compound & symmetry & method & formation energy from the elements [eV atom⁻¹] \\
\hline
InCuBr$_4$ & P-42c & r2SCAN+rVV10 & -0.74 \\